amorphous indium gallium zinc oxide with an atomic ratio of In:Ga:Zn = 4:2:3, H atom (of a hydroxyl; nearest O at 0.993 and 1.68 Å; its O has Zn at 2.02 Å (which has 4 O), Zn at 2.05 Å (4 O), In at 2.30 Å (6 O)) at interstitial H (charge +1; as a hydroxyl; nearest metals Zn at 2.3 Å, Zn at 2.4 Å, In at 2.7 Å, In at 2.8 Å and Ga at 2.9 Å) by LAK on r²SCAN geometries (remark: such values missed their lab check, which had only other elements; a learned potential made the glass; the structure isn't a minimum in HSE06; includes a lasting rearrangement of the glass) → ²H quadrupolar coupling constant (C_Q) 0.207 MHz, asymmetry parameter of the nuclear quadrupole interaction 0.05
α-cristobalite SiO2(101) surface with 4.9 single silanol groups per nm², surface O atom (bonded to H and Si, and to La of the adsorbate; level with the adsorbate-free surface's top heavy atom) beside the adsorbed product of the step La-O-H* + Hf(NMe2)4 → La-O-Hf(NMe2)3* + HNMe2 (earlier: LaCp3 binds at O-H and loses Cp as CpH, then H2O replaces the grafted group's Cp with OH, releasing CpH (twice)), adsorbate coverage of 0.61 per nm² by HSE06 ΔSCF on r²SCAN+rVV10 geometries (remark: its lab check passed, but had no case like this; the product may have lower forms) → BE(O 1s) relative to E_vac of the surface prior to adsorption (single-line experimental calibration) 539.03 eV, XPS chemical shift of O 1s from the substrate component 1.08 eV
Al7BN8 in #8, O at an interstitial site (O_i), chemically ordered alloy, growth conditions giving the lowest formation energy, Δμ(O) = -4.03 eV with respect to elemental O by r²SCAN with HSE06 band edges (remark: a lower state may be missing; not converged with the cell's size; the host itself is unstable; the chemical potentials are unsure; an unsure finite-size correction; not checked against measurements) → formation energy at the VBM for charge state +3 0.30 eV
amorphous InGaZnO4 with 6.9 OH per nm², surface O atom (bonded to H and Ga, and to Ta of the adsorbate; 0.3 Å below the adsorbate-free surface's top heavy atom) beside the adsorbed product of the step O-TaCl4* + H2O → O-TaCl3(OH)* + HCl (earlier: TaCl5 binds at O-H and loses Cl as HCl), coverage 0.86 per nm² by HSE06 ΔSCF on r²SCAN+rVV10 geometries (remark: its lab check passed, but had no case like this; one small patch, and a learned potential made the glass; the surface is metastable, as it has a lower form; the product may have lower forms) → BE(O 1s) relative to E_vac of the surface prior to adsorption (single-line experimental calibration) 537.72 eV, XPS chemical shift of O 1s from the substrate component 3.18 eV
gas-phase dissociation MgEt(NH2)⁻ → MgEt + NH2⁻ by ωB97M-V//ωB97X-D3(BJ) (remark: not checked against measurements) → dissociation energy (T = 0 K) 2.99 eV
Ru(0001) (clean surface), RuO4 adsorbed on a full inhibitor layer of N,N-dimethylaniline (bound by PhNMe2 → C8H10N* + ½ H2; 1.9 per nm²), supercell area of 1.57 nm² by r²SCAN+rVV10 (remark: not checked against measurements) → adsorption energy of the intact molecule, negative when bound -2.67 eV
amorphous oxide of In and Ga in the atomic ratio 1:5, O atom (neighbours Ga at 1.86 Å (which has 3 O), Ga at 1.86 Å (4 O), Ga at 2.18 Å (4 O); 2.16 Å from the defect) at an O vacancy (charge +1; the missing O was bonded to 3 Ga; nearest metals Ga at 1.2 Å, Ga at 1.8 Å, Ga at 3.3 Å, Ga at 3.6 Å and Ga at 3.6 Å) by LAK on r²SCAN geometries (remark: not checked against measurements; a learned potential made the glass; this form is never the stable one in HSE06) → contact hyperfine parameter for O-17 -223 MHz, oxygen-17 principal hyperfine parameter A of smallest magnitude -207 MHz, ¹⁷O hyperfine coupling Ayy (intermediate-magnitude principal value) -207 MHz, principal value of A(¹⁷O) with the largest magnitude -255 MHz
H-terminated Si(100)-(2×1), one H per surface dimer atom, reaction Si-H* + MoOF4 → Si-F* + MoHOF3, supercell area of 1.18 nm² by r²SCAN+rVV10 (remark: not checked against measurements) → ΔEr for forming the adsorbed products from the non-interacting reactants -0.30 eV, reaction energy including product desorption, relative to the separated reactants 0.21 eV, reaction energy for desorption of the gaseous product 0.51 eV
3C-carborundum in #216, substitutional Pd impurity at the Si site (PdSi) by DD-RSH-CAM (remark: less sure for a partly filled d or f shell) → charge-state transition level (2+/+) referenced to the VBM 0.64 eV, charge-state transition level (2+/+) under the CBM 1.80 eV, charge-state transition level (+/0) referenced to the VBM 1.15 eV, charge-state transition level (+/0) under the CBM 1.30 eV, charge-state transition level (0/−) referenced to the VBM 1.68 eV, charge-state transition level (0/−) under the CBM 0.76 eV
monoclinic gallium sesquioxide, substitutional In impurity at the Ga site (InGa), neutral defect on the octahedrally coordinated Ga site, orientation-averaged by HSE06 (partly with r²SCAN force constants) + T-matrix and Boltzmann transport (remark: the same calculation in r2SCAN missed its lab check) → critical defect concentration for a 10% drop in κL at 300 K 1.4e+20 cm^-3
the gas-phase reaction Ir(iPr-amd)(cod) + NH3 → Ir(NH2)(cod) + HiPr-amd, cod: 1,5-cyclooctadiene, iPr-amd: N,N'-diisopropylacetamidinato by ωB97M(2)//PBE0-D3(BJ) (remark: not checked against measurements; a species has a lower, rearranged form) → ΔH_rxn at 298 K 173.5 kJ/mol
elementary step AlFI3* → AlI3* + F* at the Al/Ir-terminated (110) surface of IrAl by r²SCAN+rVV10//rev-vdW-DF2 (remark: the same calculation in rev-vdW-DF2 missed its lab check; a bond is so stretched that an adsorbate may be little more than its pieces; the barrier may be far too high, as the path may not begin at the reactant's lowest pose; only an estimate, as no saddle converged) → Ea from the adsorbed reactant 1.83 eV
pentatitanium trisilicide in #193, substitutional Au impurity at the Si site (AuSi), chemical potentials bounded by the elemental phases or spontaneous vacancy formation, competing compounds not considered by optB86b-vdW on r²SCAN geometries (remark: not checked against measurements) → heat of solution of bulk gold at the Ti-rich limit -0.53 eV, heat of solution of bulk gold at the Si-rich limit 1.54 eV
monoclinic hafnium(IV) oxide, H–La defect pair (H_i–La_Hf), charge -1, spin 1/2, about C1 symmetry, nucleus: La with 7 O at 2.24 to 2.48 Å and 1 H at 2.83 Å, part of the defect, 3.51 Å from the atom with the most spin by HSE06 (remark: hardly checked against measurements for such a metal; this charge is never the stable one; the isotropic part lacks core polarization) → isotropic hyperfine constant a_iso of ¹³⁹La -2.11 MHz, lanthanum-139 axial hyperfine parameter b (with A∥ = a + 2b) 0.76 MHz
reaction Si(CH3)2(OCH(CH2N(CH3)2)(CH3))* → Si(CH3)(OCH(CH2N(CH3)2)(CH3))* + CH3* on Cu(111) by harmonic transition-state theory on r²SCAN+rVV10//rev-vdW-DF2 (remark: the same calculation in rev-vdW-DF2 missed its lab check on barriers) → log10(kf/s⁻¹) at 200 °C 2.3, log10(kf/s⁻¹) at 300 °C 4.3, log10(kf/s⁻¹) at 400 °C 5.7, log10 of the reverse rate coefficient in s⁻¹ per surface site at 300 °C, for unit coverages of the reacting species 8.8
single W adatom on Ag(1 ML, pseudomorphic)/Mo(110) by transition-state theory on PBEsol with r²SCAN+rVV10's prefactor (remark: not checked against measurements; the clean slab's structure differs between functionals; the added element's arrangement is assumed; the prefactor is assumed, and may be tenfold off) → surface exchange rate per path for the adatom at 25 °C 0.19 s⁻¹, surface exchange rate per path for the adatom at 100 °C 76 s⁻¹, surface exchange rate per path for the adatom at 250 °C 71000 s⁻¹, surface exchange rate per path for the adatom at 400 °C 3.1e+06 s⁻¹
amorphous indium gallium zinc oxide with an atomic ratio of In:Ga:Zn = 3:1:1, O atom (bonded to 3 In; 3.68 Å from the defect) at an O vacancy (charge +2; the missing O was bonded to 2 In and 1 Ga; nearest metals Ga at 1.9 Å, In at 2.2 Å, In at 2.2 Å, In at 3.4 Å and In at 3.8 Å) by LAK on r²SCAN geometries (remark: such values missed their lab check; a learned potential made the glass; includes a lasting rearrangement of the glass) → oxygen-17 quadrupolar coupling C_Q 3.87 MHz
cobalt disilicide in #225, freestanding 3.07 nm thick membrane with (111) surface orientation, made, 30 atomic layers thick, Si surface and Co subsurface layers on each side, 0.77 Å apart before relaxation by PBEsol on rescaled r²SCAN geometries (remark: this method missed its lab check on elements' work functions) → work function Φ 5.13 eV
the aqueous cleavage of the Zr-N bond of Zr(OH)3-NH2 (a cluster model of the oxidised surface of a nitride of Zr) by water, 3 further explicit waters, in pure water, hydrolysis by r²SCAN-D4/SMD//B3LYP-D4 (remark: this method missed its lab check; the change with temperature is unreliable; the metal has fewer neighbors than in many solids, so may react far more easily than its film; the metal may hold too few waters; ωB97M-V's barriers on metals are below measured ones) → log10 of the Eyring rate constant per bond (s⁻¹) in pure water at 80 °C 6.4, log10 of the Eyring rate constant per bond (s⁻¹) in pure water at 160 °C 7.5
gaseous BO2, name: boron dioxide by ωB97X-D3(BJ) → zero-point energy correction 0.193 eV
a-In2O3 with interstitial H, q = -1, O–H group with O–In = 2.24, 2.31, 2.44 Å and H···O = 2.46 Å to the next O by r2SCAN (remark: a learned potential made the glass; this method's wavenumbers just missed their lab check) → harmonic O–H stretch wavenumber 3638 cm-1, bond length d(O-H) 0.972 Å, Bader charge of the hydrogen atom 0.57 e
Pd3Bi in #51, DFT structure at the r2SCAN level, a axis longest and c shortest by HSE06 → Fermi velocity averaged over the Fermi surface 6.16 ×10⁵ m/s
titanium disilicide in #70, Co diffusing interstitially, c > b > a by r2SCAN → transition-state cobalt magnetic moment 1.15 Bohr magnetons, defect relaxation volume in the saddle-point configuration 17.3 Å3, shortest Co–Si separation in the transition-state geometry 2.12 Å, shortest Co–Ti separation in the transition-state geometry 2.35 Å
Ir interstitial in a-Cu50Zr50, relaxed from the largest voids, site-averaged by r2SCAN (remark: not checked against measurements; a learned potential made the glass) → E_sol vs. bulk Ir -1.41 eV